Computed values

We ran GGA-PBEsol on Y₃ScHf₄Ag₄ [Cm] and found that its bulk elastic modulus is 84 GPa.